Calculations on Be substituting for Mg in AlB2-type MgB2 (P6/mmm) (1 in 24) with DFT (r2SCAN) yield a length of lattice vector a of 3.064 Å, a unit-cell parameter c of 3.514 Å, an average of the 12 shortest interatomic distances from the doping site of 2.522 Å and a ΔV/V (per-atom volumes) of -0.163 %.
With DFT-PBEsol, we obtain for Mg₂Y₃(101) (No. 123) (10.9 Å thick film) a density of states within about 0.2 eV of the Fermi energy of 1.366 states/eV per atom.
Experiment gives MgCN2 (R-3m) a formation enthalpy of -60.3 kcal/mol, or -0.654 eV/atom (298 K). With DFT-PBEsol, we obtain for MgCN₂ (magnesium cyanamide) (No. 194) a formation energy from the elements of -0.66 eV per atom.
Experimentally, SrAl2O4 (SOL-A) has a formation enthalpy of -559.4 kcal/mol (298 K). With SevenNet-0+D3(BJ) (machine-learned potential), we obtain for SrAl₂O₄ (strontium aluminate) (No. 5) a formation energy from the elements of -3.14 eV per atom.
With hybrid DFT (HSE06), we obtain for a copper atom occupying an iridium lattice site (site 1 of 2) in NbWIr₃Co₃ (No. 38) (site fraction 1/12) a density of states within about 0.4 eV of the Fermi energy of 0.350 states/eV per atom, a spin polarisation near the Fermi level of 18.35 %, a net μ_spin per cell of 16.71 μB and a maximum atom-resolved spin moment of 2.039 μB.
Calculations on a neutral Br vacancy in Rb2CdCl2Br2 (I4/mmm) (35-atom cell) with DFT (r2SCAN) (remark: doubtful) yield a net μ_spin per cell of 0.500 μB and a maximum atom-resolved spin moment of 0.116 μB.
Calculations on the neutral oxygen self-interstitial in WOI₃ (No. 136) (pure-element reservoirs, 40-atom supercell) with rVV10 yield an energy of formation of -1.52 eV.
With DFT (r2SCAN), we obtain for Lu₂S₃O (No. 8) a calculated VBM–CBM gap of 2.59 eV.